DFT results

With rev-vdW-DF2, we obtain for the band of the O-H stretch of OH bonded to Hf and Zr (one mode per cell) at the reacting site after the step Hf-O-H* + ZrCl4 → Hf-O-ZrCl3* + HCl (earlier: HfCl4 binds at O-H and loses Cl as HCl, then H2O replaces the grafted group's Cl with OH, releasing HCl (three times)) on α-cristobalite SiO2(101) with a single-silanol density of 4.9 nm⁻² (1.6 nm² cell) (remark: such values missed their lab check in r2SCAN+rVV10; the product may have lower forms) a harmonic wavenumber of 3669 cm-1.

With r2SCAN meta-GGA, we obtain for the 10 non-hydroxyl O atoms (those within 4 Å of the defect) at interstitial H (charge +1; as a hydroxyl; nearest metals Ga at 2.3 Å, Zn at 2.6 Å, In at 2.6 Å, Zn at 3.1 Å and Zn at 3.4 Å) in amorphous InGaZnO4 of low density (5.24 g/cm³) (remark: not checked against measurements; a learned potential made the glass; without the cell's charged background, about 0.2 eV higher per unit of positive charge) a mean initial-state O 1s binding-energy shift (relative to the same atoms without the defect) of 0.22 eV.

With PBEsol on r2SCAN geometries, we obtain for the model's only Al atom bonded to three O, one Al and one W in the amorphous Al2O3 in a stack of W(110)/amorphous Al2O3/W(110) stack (remark: atoms' shifts narrowly missed their lab check; one small model of the interface; the stack has a lower, rebuilt form; the shift's zero is unsure by a few tenths of an eV; the frozen core made Al's shifts 12% off in test molecules) an initial-state Al 2p binding-energy shift (relative to the mean line 3 to 5.5 Å from the metal in the amorphous Al2O3) of -0.91 eV.

Calculations on Sc-substituted wurtzite AlN (50% cation-site substitution) ((0001) film at 0% biaxial strain, one quasi-random Al24Sc24N48 cell) with r2SCAN+rVV10 yield a mean Bader charge of Al of 2.49 e, a mean Bader charge of Sc of 1.88 e and a mean Bader charge of N of -2.19 e.

Calculations on the gas-phase ion-pair formation e⁻ + SiF2Cl → SiF2⁺ + Cl⁻ + e⁻ with CCSD(T)//ωB97X-D3(BJ) (remark: not checked against measurements) yield a thermochemical threshold energy at 0 K of 9.82 eV.

Calculations on an O atom (bonded to 3 Ga; 3.02 Å from the defect) at an O vacancy (charge 0; the missing O was bonded to 1 In and 2 Ga; nearest metals Ga at 1.5 Å, In at 1.9 Å, Ga at 2.4 Å, Ga at 2.7 Å and Ga at 3.5 Å) in amorphous indium gallium oxide with an atomic In:Ga ratio of 3:1 with r2SCAN meta-GGA (remark: not checked against measurements; a learned potential made the glass; with the core hole its sign may differ) yield an initial-state O 1s binding-energy shift (relative to its element's mean in the defect-free film) of 0.36 eV and an initial-state O 1s binding-energy shift (relative to the same atom without the defect) of 0.06 eV.

With r2SCAN+rVV10, we obtain for the etch step (*N)SiF3 + COF2(g) → *N(COF) + SiF4(g) (COF2 breaking the last Si-N back bond; once the site has reacted with 2 HF) on non-crystalline Si3N4 with areal densities of 4.3 fluorine atoms/nm² and 4.3 NH groups/nm² (at the Si that starts bonded to F at 1.57, F at 1.58, F at 1.58 and N at 1.67 Å, whose 1.67 Å bond breaks, 1.16 nm² cell) (remark: its edge-sharing tetrahedra may be unusually reactive; one patch of a glass that a learned potential made; one site of one small amorphous model; the surface is metastable, as it has a lower form) a length of the new N-C bond in the product of 1.36 Å.

Calculations on Mg-doped rutile TiO2 with 1 Mg replacing Ti and 1 O vacancy per 8 formula units (lowest arrangement found, (101) film clamped to the lattice of SnO2, space group P1, the ideal rutile cell's axes, single domain at 0 K and fixed strain) with DFT-LDA (remark: the same calculation in r2SCAN+rVV10 missed its lab check; for one orientation of the dopants; seems to include a switch that may be irreversible; the cell is polar, so this may be a frozen ferroelectric's response; undoped rutile TiO2 comes out much too soft) yield a permittivity between fields of ±1 MV/cm (normal to the film) of 125, a polarization induced by 1 MV/cm (normal to the film, in the stiffer sense) of 8.03 μC/cm² and an energy density stored at 1 MV/cm (normal to the film, in the stiffer sense) of 3.75 J/cm³.